Within RPBE//rev-vdW-DF2, Rh(111): Rh(C2H4)(acac)* -> Rh(C2H4)* + acac* (acac: acetylacetonate) is found to have an intrinsic activation energy of the surface step, from the adsorbed reactant of 0.10 eV. the gas-phase protolysis WF6 + HN(CH3)2 → W(N(CH3)2)F5 + HF was studied in CCSD(T)//ωB97X-D3(BJ) (remark: the same calculation in ωB97M-V missed its lab check on transition metals' reaction enthalpies), where its Δ_rH(298 K) equals -1.5 kJ mol⁻¹. Within r2SCAN on r2SCAN+rVV10 geometries, 2H-WSe2 (P63/mmc) with Re on 4.17% of the W sites (6.7×10²⁰ cm⁻³) (bulk layered crystal, periodic array of neutral dopants, at the undoped r2SCAN+rVV10 lattice, site symmetry mm2, no spin-orbit coupling) (remark: not checked against measurements; another form is close in energy, and other methods may prefer it; other states lie between the host-like edges) is found to have a theoretical change in the gap between the host-like VBM and CBM on doping of 0.018 eV. atomic H adsorbed on Ru(0001) precovered with 3.8 CO per nm² (1.59 nm² cell) was studied in optB88-vdW//rev-vdW-DF2 (remark: the same calculation in rev-vdW-DF2 missed its lab check on clean surfaces; the clean surface's cell may differ in width), where its E_ads − E_ads(clean surface), positive if weaker equals 0.06 eV. Within ωB97M-V//ωB97X-D3(BJ), the gas-phase dissociation ZrCl2I → ZrCl2 + I (remark: not checked against measurements) is found to have a bond dissociation energy (BDE) at 0 K of 3.68 eV. Within HSE, a Bi_Ge center in ordered Ge0.25Si0.75 (#115) (alloy with ordered site occupancies) (remark: a further charge may be stable; this method missed its lab check) is found to have a maximum stable charge state, q_max of 1 e and a lowest thermodynamically stable charge state of 0.00 e. gaseous HfCl3(OtBu) (name: (tert-butoxo)trichlorohafnium) was studied in ωB97X-D3(BJ), where its center–ligand internuclear distance R(Hf–Cl) equals 2.342 Å, its Hf–O distance equals 1.866 Å, its minimum Cl-Hf-Cl angle equals 110 degrees, its largest angle subtended at Hf by two Cl atoms equals 111 degrees, its smallest ∠(Cl–Hf–O) equals 108 degrees and its largest angle subtended at Hf by Cl and O equals 109 degrees. HfRh (#221) (relaxed using the r2SCAN functional) was studied in LAK + Boltzmann transport with a constant mean free path (remark: the same calculation in r2SCAN missed its lab check; the lattice has imaginary phonons at 295 K in one or more functionals), where its weak-field ordinary Hall coefficient at 295 K equals -0.725 ×10⁻¹⁰ m³/C.